Computed values

PBE gives TiNbO4 (space group P-4m2) (at a pressure of 6 GPa) a calculated VBM–CBM gap of 0.00 eV.